{"formula": "RbNiZrF7", "sg": "Cmcm", "xc": "PBE+U", "net spin moment [μ_B/atom]": 0.2}
{"formula": "Ti3AlN", "sg": "Pm-3m", "xc": "SevenNet-l3i5 (machine-learned potential)", "lowest Γ-point phonon frequency excluding acoustic modes (imaginary reported as negative) [cm-1]": 171.0}